Computed values

SevenNet-l3i5 (machine-learned potential) gives antiperovskite SnCa3O in Pm-3m (biaxial ε∥ = +1.5%, (110) plane) a strain energy per atom of 3.505 meV/atom and an avg. in-plane stress (+ = tension) of 1.609 GPa.
SG4 gives TlNO2 in P3121 (+2.4% biaxial strain in the (0001) plane, other dimensions held) a strain energy per atom of 1.637 meV/atom and an avg. in-plane stress (+ = tension) of 1.060 GPa.
EAM (force field) predicts that Ag4Pd2Ti in C2/m (ε_[010] = -0.5%, uniaxial) (remark: doubtful: it relaxed to a cell whose proportions differ from the given one's by over 8%) has a strain energy per atom of 0.061 meV/atom and a uniaxial stress (tension positive) of -0.234 GPa.
PET-OMat-S (machine-learned potential) predicts that HfPdNi2Si4 in Pm (+1.2% uniaxial strain along [001]) has a strain energy per atom of 0.408 meV/atom and a uniaxial stress (tension positive) of 0.848 GPa.
GGA-PBEsol predicts that GaLaN2 in P3121 (ε_[0001] = -3.6%, uniaxial) has a strain energy per atom of 10.65 meV/atom and a uniaxial stress (tension positive) of -6.422 GPa.
MEAM (force field) predicts that Pd3V in Pm-3m (biaxial ε∥ = -1%, (001) plane) has a strain energy per atom of 1.763 meV/atom and an avg. in-plane stress (+ = tension) of -2.001 GPa.
CHGNet 0.3.0 (machine-learned potential) predicts that Ni4Nb3 in I4/mmm (biaxial ε∥ = -1.5%, (110) plane) has a strain energy per atom of 4.943 meV/atom and an avg. in-plane stress (+ = tension) of -3.839 GPa.
r²SCAN gives Sn5S2SeTe2 in R-3m (-0.8% biaxial strain in the (0001) plane) a strain energy per atom of 0.915 meV/atom and an avg. in-plane stress (+ = tension) of -0.635 GPa.